First-principles data

According to r2SCAN+rVV10, AuCsNpS3 (#63) has a shortest Au–S distance of 2.41 Å, a shortest Np–S distance of 2.72 Å and a shortest Cs–S distance of 3.50 Å.
According to r2SCAN meta-GGA, Mn2Ni3Zn (#123) has an average net Bader charge per Mn atom of 0.60 e, an average net Bader charge per Ni atom of -0.46 e and an average net Bader charge per Zn atom of 0.19 e.
According to r2SCAN meta-GGA, Ti2Pt2InAl (P-6m2) has a Ti 3d orbital occupancy per atom of 2.8, an occupied Ti 3d band center relative to the Fermi level of -1.96 eV, a Pt 5d orbital occupancy per atom of 9.0, an occupied Pt 5d band center relative to the Fermi level of -3.99 eV, an In 5s orbital occupancy per atom of 1.2 and an occupied In 5s band center relative to the Fermi level of -6.83 eV.
According to r2SCAN meta-GGA, ordered IrSn0.5Si0.5 (#59) has a R at λ = 450 nm of 46 %, a R at λ = 550 nm of 49 %, a R at λ = 633 nm of 53 % and a R at λ = 650 nm of 54 %.
At the r2SCAN meta-GGA level, Rb2NiPd2S4 (Fmmm) shows an effective mass of holes in the a direction of 15 m₀, a hole eff. mass (b direction) of 15 m₀ and a mh* along c of 28 m₀.
At the r2SCAN meta-GGA level, Sc4ZrNi2Bi (I4/mcm) shows a total spin magnetic moment with spin-orbit coupling of 0.20 μB per formula unit.
At the r2SCAN meta-GGA level, Ga4Hf2Nb3 (#14) shows a Ga 4p orbital occupancy per atom of 2.3 and an occupied Ga 4p band center relative to the Fermi level of -2.50 eV.
According to r2SCAN meta-GGA, O6PbTeV (#163) has an electron effective mass of 5.50 m₀.
According to r2SCAN shifted to the HSE06 gap+SOC, BiCuMo2O8 (P1) has a long-wavelength refractive index of 2.68, an electronic dielectric constant of 7.19, a refractive index n (λ = 589 nm) of 3.19, a Δn (long-wavelength limit) of 0.564, a refractive-index anisotropy at 589 nm of 1.059 and a direct optical absorption onset E_onset at 1 μm⁻¹ of 1.83 eV.
At the r2SCAN+rVV10 level, I3SbZn3 (#6) shows a shortest Zn–Sb distance of 2.54 Å and a shortest Zn–I distance of 2.62 Å.
According to r2SCAN meta-GGA, O12Sb2Zn7 (#15) has an O 2p orbital occupancy per atom of 5.2 and an O 2p-band center vs. VBM (occupied states) of -3.43 eV.
According to r2SCAN+rVV10 shifted to the HSE06 gap, C4H10N8NiS2 (#15) has a refractive index (589 nm, 52° from c) of 1.65, an index of refraction along b at a wavelength of 589 nm of 1.95 and a principal refractive index at 589 nm (29° from a) of 2.12.